Simulation summary

r2SCAN+rVV10 shifted to the HSE06 gap run on Cs2Y2NpSe6 (C2/m) finished: calculated onset energy in excess of the band gap E_g = 0.28 eV, absorption threshold for vertical transitions at α = 10 μm⁻¹ = 3.17 eV, direct contribution to the absorption coefficient at 589 nm = 0.00 per μm, ideal solar conversion efficiency of a 0.5 micron thick PV cell without phonon-assisted absorption = 7.0 %